Computed values

Li4Tl2BeCl12 in P1; r2SCAN+rVV10; volume per atom 21.7 A^3/atom
CsAu(IO3)4 in #1; DFT (PBEsol); formation energy -0.50 eV per atom
Li7RhPbSi in Amm2; DFT (r2SCAN); density ρ 4.00 g/cm³; cohesive energy of the solid 2.74 eV per atom; N(E_F) 0.335 per eV per atom
dhcp FeH in #194; r2SCAN, from the Fermi surface; average Drude plasma frequency 5.27 eV